Calculated properties

tetragonal ordered Ga0.2Al0.8N [I4/m] was studied in PBEsol, where its Hill shear modulus equals 207.4 GPa, its E_Hill equals 490.5 GPa, its C11 equals 483.4 GPa, its C12 equals 114.9 GPa and its C13 equals 172.6 GPa. Within optB88-vdW, a neutral oxygen vacancy (V(O)) (site 3 of 4) in triclinic HFeO2 [P1] (32 atoms per supercell, pure elements as reference) (remark: doubtful: it includes the strain energy of another functional's geometry) is found to have a ΔEf of 3.9 eV. A neutral zirconium-on-titanium antisite defect (Zr(Ti)) in hexagonal Al3TiZr2 [P63/mmc] (36 atoms per supercell) was studied in r²SCAN, where its avg. 1NN radial relaxation around the defect (+ outward, − inward) equals 0.073 angstrom and its maximum displacement of a host atom from its unrelaxed position equals 0.074 angstrom. Within r2SCAN+D3(BJ), monoclinic Pt3TiS3Te4Se [Cm] is found to have a heat of formation of -0.6 eV/atom. monoclinic NiPtCe2Mg4 [Pm] was studied in PBEsol, where its largest on-site spin moment equals 0.509 Bohr magnetons. The (101) face of tetragonal Al3CoRh2 [P4/mmm] (11.1 Å thick film) was studied in LDA, where its electronic density of states near the Fermi level (within about 0.2 eV) equals 0.360 states/eV per atom and its largest on-site spin moment equals 0.001 Bohr magnetons. Within HSE06@PBE, the (010) face of triclinic LiC2HO2 [P-1] (4.7 Å thick film) is found to have an ionization potential (IP) of 7.3 eV. The (100) face of tetragonal MnMg3O4 [I4/mmm] (10.6 Å thick film) was studied in PBEsol+DMFT (remark: not the ground state), where its highest long-lived on-site d-electron moment in the paramagnetic (PM) phase equals 4.844 Bohr magnetons and its largest equal-time local magnetic moment of any d shell equals 4.860 Bohr magnetons. Within r²SCAN, the (110) surface of pyrite-type MgTe2 [Pa-3] (7.4 Å film) is found to have an average distance from each atom to its closest neighbor of 2.792 angstrom, a film thickness measured between the outermost atomic centers of 7.243 angstrom and a shortest interatomic distance of 2.743 angstrom. Within LDA, the (0001) surface of NiCu2 [P-3m1] (6.1 Å film) is found to have an electronic density of states near the Fermi level (within about 0.2 eV) of 0.691 states/eV per atom. Within PBEsol, tetragonal NbLaBa2O6 [I4/m] is found to have an a of 6.022 angstrom and a lattice parameter c of 8.714 angstrom. Within r²SCAN, the (001) face of orthorhombic CaBa2S3 [Immm] (13.0 Å thick film) is found to have an E_surf of 0.7 J m-2. Within HISS, the (100) face of tetragonal MoTi4 [I4/m] (3.6 Å thick film) is found to have an electronic density of states near the Fermi level (within about 0.2 eV) of 0.955 states/eV per atom. The (110) face of B19 IrW (10.5 Å thick film) was studied in vdW-DF3-opt1, where its workfunction equals 4.8 eV. A neutral copper vacancy (V(Cu)) (site 7 of 7) in orthorhombic Cu14AuRh [Amm2] (48 atoms per supercell) was studied in r2SCAN+SOC, where its electronic density of states near the Fermi level (within about 0.4 eV) equals 0.378 states/eV per atom. Within r2SCAN+SOC, the (001) face of tetragonal Rh2Ta [I41/amd] (12.0 Å thick film) (remark: doubtful: it includes the strain energy of another functional's geometry) is found to have an E_surf of 2.8 J m-2. Within PET-OMat-S (machine-learned potential), a tin dopant on an antimony site (Sn(Sb)) (8-fold site) in tetragonal MnSrSb2 [P4/nmm] (substitution level 1/16) (remark: not the ground state) is found to have a ΔE_sub of 0.4 eV. Within HSE06, a molybdenum dopant on a zirconium site (Mo(Zr)) (16-fold site) in monoclinic GaCoZr2 [P21/m] (substitution level 1/16) (remark: doubtful: the average over energy may be far from the value at the Fermi level itself, and can even change the other way) is found to have an electronic density of states near the Fermi level (within about 0.4 eV) of 0.538 states/eV per atom. A neutral aluminum-on-gold antisite defect (Al(Au)) (site 2 of 3) in orthorhombic AlAu3Ba4 [Pmm2] (32 atoms per supercell, pure elements as reference) was studied in PBEsol, where its ΔEf equals 1.2 eV. Within r²SCAN, Hf5AlSn2 [C2/c] is found to have an a of 12.33 angstrom, a b-axis length of 11.03 angstrom and a lattice parameter c of 5.516 angstrom. Within MACE-MPA-0 (machine-learned potential), a molybdenum dopant on a vanadium site (Mo(V)) in tetragonal VTi4N4 [I4/m] (substitution level 1/4) is found to have a ΔE_sub of 0.8 eV. Within HSE06, trigonal PdZrSi [P31m] is found to have an electronic density of states near the Fermi level (within about 0.4 eV) of 0.340 states/eV per atom. A neutral tellurium vacancy (V(Te)) in tetragonal Cr2SnTe4 [I41/amd] (28 atoms per supercell, pure elements as reference) was studied in r2SCAN+rVV10 (remark: doubtful: it includes the strain energy of another functional's geometry), where its ΔEf equals 1.4 eV. Within r²SCAN, the (001) face of monoclinic FeMgF4 [C2/c] (3.6 Å thick film) is found to have a magnetization M of 0.7 μ_B/atom. The (0001) surface of ilmenite-type ZnSnO3 [R-3] (9.4 Å film) was studied in r²SCAN, where its conduction band minimum below the vacuum level equals 4.3 eV. A niobium dopant on a zirconium site (Nb(Zr)) (next to 3 Ir and 4 P) in triclinic IrZr2P [P-1] (substitution level 1/16) was studied in PBEsol, where its ΔE_sub equals 0.9 eV. A neutral barium vacancy (V(Ba)) in tetragonal In3Au4Ba2Sb [P-4m2] (30 atoms per supercell, pure elements as reference) was studied in PBEsol (remark: doubtful: it relaxed to a cell whose proportions differ from the given one's by over 8%), where its ΔEf equals 3.3 eV. monoclinic ordered NbAs0.5P0.5 [Cm] was studied in rSCAN, where its computed E_LUMO − E_HOMO equals 0.000 eV. Within PET-MAD-S 1.6 (machine-learned potential), monoclinic ordered Mg0.4Cd0.6Se0.4Te0.6 [Cm] is found to have a volume of 32 Å³/atom. The (100) surface of Ti6RhCu [I4/mmm] (6.4 Å film) was studied in PBEsol, where its E_surf equals 2.1 J m-2. rhombohedral AuPd2Sr2Ba2 [R3m] was studied in MS-PBEl (remark: doubtful: it includes the strain energy of another functional's geometry), where its heat of formation equals -0.4 eV/atom. A neutral Ir vacancy (13-fold site) in Ir3Ge [I4/mcm] (32-atom cell) was studied in r²SCAN, where its avg. 1NN radial relaxation around the defect (+ outward, − inward) equals -0.061 angstrom and its maximum displacement of a host atom from its unrelaxed position equals 0.338 angstrom.